{"formula": "ThAl (010) surface", "sg": "Cmcm", "xc": "DFT (PBE)", "vacuum work function [eV]": 2.81}